Calculated properties

ZnCdMg$_{2}$O$_{4}$ (space group I-42m, No. 121), +2.4% (001) biaxial strain, out-of-plane dimension fixed by DFT-r2SCAN → lowest optical phonon frequency at Γ (imaginary shown as negative) 126.5 1/cm, average electronic part of the relative permittivity 3.744, n$_{∞}$ (orientational average) 1.935